Calculated properties

Calculations on SiGe in P-6m2 (+1.6% biaxial strain in the (0001) plane, other dimensions held) with MACE-MPA-0 (machine-learned potential) yield an E_strained − E_unstrained of 6.636 meV per atom and a half-trace of the in-plane stress tensor (compression negative) of 2.911 GPa.
Calculations on intermetallic In5Sn in R32 (+2% biaxial strain in the (0001) plane, other dimensions held) with PBEsol (remark: doubtful) yield an E_strained − E_unstrained of 5.542 meV per atom.
With LDA, we obtain for intermetallic NbMo in Cmm2 a formation energy per atom of -0.1 eV per atom.
Calculations on Mg3PSb in P3m1 with RPBE yield a calculated smallest valence-to-conduction band gap at the same k-point of 0.861 eV.
With TPSS, we obtain for intermetallic FeCo3PtNi3 in P-4m2 a magnetization M of 1.3 μB per atom.
With RPBE, we obtain for HfMoSe2Te2 in P2/m a density of states N(E) averaged over approximately E_F ± 0.2 eV of 0.660 states/eV per atom.
Calculations on hafnium titanium nitride (Hf2Ti5N7) in C2/m (C2/m order with 48% unlike pairs) with r²SCAN+rVV10 (remark: doubtful: it includes the strain energy of another functional's geometry) yield a configurational energy relative to the ordered C2/m structure containing 52% unlike pairs of -1.662 meV per atom.
With PET-MAD-S 1.6+D3(BJ) (machine-learned potential), we obtain for C2SiTi in P63mc (+1.6% biaxial strain in the (11-20) plane) a V/N of 12 Å³/atom.